crystal; symmetry; method; heat of formation [eV per atom]
Pd3AuP8; R-3; r2SCAN; -0.32